Calculations on tetragonal Y2NiIr4Si3 [P-4m2] with DFT-r2SCAN yield a Si 3p PDOS per atom integrated over occupied states of 2.8 and a centroid of the occupied Si 3p PDOS (E_F = 0) of -4.47 eV.
With DFT-r2SCAN, we obtain for YAgAl3 [I4mm] a ratio of absorption cross-section to particle volume for a small sphere suspended in water at wavelengths of 400 to 700 nm of 11 μm²/μm³ and a ratio of absorption cross-section to particle volume for a small sphere suspended in water at wavelengths of 700 to 1350 nm of 4.2 μm²/μm³.